First-principles data

r2SCAN+D3(BJ) predicts that MoTa3S6Se2 (space group Imm2) has a lattice parameter a of 3.321 angstrom, a unit-cell edge length b of 24.54 angstrom and a length of lattice vector c of 5.753 angstrom.
PET-MAD-S 1.6+D3(BJ) (machine-learned potential) predicts that Rb6TeSF2 (space group Fm-3m) has a formation enthalpy of -1.9 eV atom⁻¹.